ScYS3 [Cmcm] / SCAN (remark: doubtful: it includes the strain energy of another functional's geometry) / formation energy: -2.37 eV per atom